We ran harmonic transition-state theory on rev-vdW-DF2 on the reaction Rh(MeCp)* + O* → Rh* + cyclo[C(CH3)(O)CHCHCHCH]* on Rh(211) (remark: this method missed its lab check on barriers; an adsorbate's ring lies on the surface, and has nearly left its metal; the saddle is only one stage's, and another may be higher; a much lower path may exist; DFT didn't follow the whole path) and found that its log10 of the forward rate constant in s⁻¹ (200 °C, per site at unit coverages) is -9.9, its log10 of the forward rate constant in s⁻¹ (300 °C, per site at unit coverages) is -5.9 and its log10 of the forward rate constant in s⁻¹ (400 °C, per site at unit coverages) is -3.1.
We ran harmonic transition-state theory on RPBE//rev-vdW-DF2 on the reaction Ru(CH2CHCHCH2)(PhEt)* → Ru(cyclo[C(CHCH3)CHCHCHCHCH])(CH2CHCHCH2)* + H* on Ru(0001) precovered with 1.3 PhEt per nm² (1.59 nm² cell, PhEt: ethylbenzene) (remark: an adsorbate's ring lies on the surface, and has nearly left its metal; may be too fast, as any rise to the separated fragments isn't counted; the reactant is unbound in this method, so this means little) and found that its log10 of the forward rate constant in s⁻¹ (200 °C) is 6.1.
We ran harmonic transition-state theory on RPBE//rev-vdW-DF2 on the reaction Ir(CH2CHCHCH2)(Cp)* + O* → Ir(cyclo[CCHCHCHCH])(CH2CHCHCH2)* + OH* on Ir(100) and found that its log10 of the forward rate constant in s⁻¹ (200 °C, per site at unit coverages) is 9.7, its log10 of the forward rate constant in s⁻¹ (300 °C, per site at unit coverages) is 10.1 and its log10 of the forward rate constant in s⁻¹ (400 °C, per site at unit coverages) is 10.5.